perovskite CaTiO3:K,Nb with 4 K_Ca and 4 Nb_Ti per 8 formula units, disorder modeled by one quasirandom supercell at zero stress by r²SCAN+rVV10 (remark: not checked against measurements; the perovskite cell's tilts and polarity may come from its cation order) -> energy relative to 0.5 perovskite CaTiO3 + 0.5 perovskite KNbO3 177.6 meV per formula unit